Simulation summary

orthorhombic dinickel silicide (Ni₂Si) (Pnma, orthorhombic), titanium diffusing by the vacancy mechanism, on Ni's site, paired with a vacancy of Ni, axes b < a < c
functional: r2SCAN
remark: not checked against measurements
solute–vacancy binding energy (positive = attractive): 0.28 eV

NbN (P-6m2), Rh migration by the vacancy mechanism, on Nb's site, paired with a vacancy of Nb
functional: optB86b-vdW on r²SCAN geometries
remark: not checked against measurements
solute–vacancy binding energy (positive = attractive): 0.87 eV